| Formula | Space group | System | Method | Result |
|---|---|---|---|---|
| C6H11NO2 | P-1 | +1% uniaxial strain along [010] | r²SCAN+D3(BJ) | elastic strain energy 0.089 meV/atom |
| trigonal MoHfS2Te2 | P3m1 | - | r²SCAN+D3(BJ) | volume 23.5 A^3/atom |